First-principles data

At the r²SCAN level, a tetragonal Sr2Ir4AlSi3(001) slab (P-4m2) (Sr termination above Ir) shows an E_vac − E_F of 2.1 eV.
At the r²SCAN level, a rhombohedral TiNbC2(10-11) slab (R-3m) (C termination above Nb) shows an E_vac − E_F of 5.2 eV.
At the r²SCAN level, the (-111) surface of Ni7PtSi8 (P-1) (ending in 2 Si over NiPt) shows an E_vac − E_F of 4.7 eV.
According to r²SCAN, a rocksalt ytterbium monosulfide(111) slab (S termination above Yb) has an E_vac − E_F of 7.2 eV.
At the r²SCAN level, the (001) surface of Sc2Mg2CuAu2Zn (P-4m2) (ending in half a plane of AuZn over ScMg) shows an E_vac − E_F of 4.1 eV.
At the r²SCAN level, a monoclinic NiAsO2(100) slab (P2/c) (a half layer of As termination above O) shows an E_vac − E_F of 3.6 eV.
At the r²SCAN level, an orthorhombic ZnMnCrS4(001) slab (Imma) (Zn termination above 2 S) shows an E_vac − E_F of 5.2 eV.
According to r²SCAN, the (111) surface of Ru2TiGe (Fm-3m) (ending in half a plane of Ti over Ru) has an E_vac − E_F of 3.3 eV.
According to r²SCAN, an orthorhombic La5Ge2C2(110) slab (Pbam) (Ge termination above 2 La) has an E_vac − E_F of 2.6 eV.
At the r²SCAN level, a monoclinic Sr13Si14O(001) slab (C2/m) (Si termination above 2 Sr) shows an E_vac − E_F of 3.3 eV.
According to r²SCAN, a hexagonal Mn3Ru3ZnP4(10-10) slab (P-6m2) (Mn termination above 2 P) has an E_vac − E_F of 4.3 eV.
At the r²SCAN+rVV10 level, a cubic Ba3MgO(111) slab (Pm-3m) (a half layer of O termination above Ba3Mg) shows an E_vac − E_F of 2.9 eV.
According to r²SCAN, the (21-30) surface of Ni2Ta9S6 (P-62m) (ending in S over S (out of TaS), half a plane of Ta, 2 Ta (out of Ta2S), NiTa, Ta, S, S, Ni and TaS) has an E_vac − E_F of 3.9 eV.
According to r²SCAN, the (210) surface of WCoB (Pnma) (ending in B over W) has an E_vac − E_F of 5.0 eV.
At the r²SCAN level, a hexagonal HoCo3Cu2(10-10) slab (P6/mmm) (Cu termination above 2 Co) shows an E_vac − E_F of 4.4 eV.
At the r²SCAN level, a L12-ordered Cu3Ag(111) slab (Cu3Ag termination above Cu3Ag) shows an E_vac − E_F of 4.7 eV.
According to r²SCAN, a tetragonal Ni3Ge(101) slab (I4/mmm) (Ge termination above Ni) has an E_vac − E_F of 4.8 eV.
According to r²SCAN, a tetragonal La3Ag(102) slab (P4/mmm) (La termination above LaAg) has an E_vac − E_F of 3.0 eV.
According to r²SCAN, a monoclinic Ni5Ge3(101) slab (C2/c) (NiGe termination above Ni3Ge) has an E_vac − E_F of 4.9 eV.
According to r²SCAN, an orthorhombic Mo9Se11(110) slab (Cmcm) (Se (out of MoSe3) termination above Se, 2 Mo, MoSe2 (out of MoSe3) and Mo) has an E_vac − E_F of 5.5 eV.
At the r²SCAN level, a hexagonal Ru5Pt(10-11) slab (P-62m) (Ru termination above Ru and Pt) shows an E_vac − E_F of 4.5 eV.
According to r²SCAN, the (010) surface of Sc3AlO (Cmcm) (ending in half a plane of O over Sc) has an E_vac − E_F of 3.2 eV.
At the r²SCAN level, a tetragonal Fe2Rh4ZnGa(101) slab (P4/mmm) (ZnGa termination above 2 Rh) shows an E_vac − E_F of 4.7 eV.
At the r²SCAN+rVV10 level, the (103) surface of Ba10Bi4O3 (I4/mmm) (ending in Ba over BaO) shows an E_vac − E_F of 2.1 eV.
At the r²SCAN+rVV10 level, an orthorhombic BiIn2S4(110) slab (Imma) (a half layer of In termination above S) shows an E_vac − E_F of 4.4 eV.
According to r²SCAN, a cubic SmCu4Ag(110) slab (F-43m) (a half layer of Cu termination above SmCu2Ag) has an E_vac − E_F of 3.9 eV.
According to r²SCAN+rVV10, an orthorhombic Ba3SnO(011) slab (Imma) (a half layer of Ba termination above Ba2Sn) has an E_vac − E_F of 2.7 eV.
At the r²SCAN level, a cubic Ni8N(100) slab (Fm-3m) (4 Ni termination above Ni4N) shows an E_vac − E_F of 4.7 eV.
At the r²SCAN level, a rhombohedral Zr3O(0001) slab (R-3c) (O termination above 3 Zr) shows an E_vac − E_F of 3.9 eV.
According to r²SCAN, a cubic praseodymium monoxide(110) slab (Fm-3m) (PrO termination above PrO) has an E_vac − E_F of 3.0 eV.
According to r²SCAN, a triclinic Ba9Nb10O30(010) slab (P-1) (Nb (out of NbO2) termination above O (out of BaO), NbO (out of NbO2) and BaO) has an E_vac − E_F of 3.1 eV.
According to r²SCAN, a trigonal AgIrSbO6(0001) slab (P-31c) (3 O termination above IrSb) has an E_vac − E_F of 7.9 eV.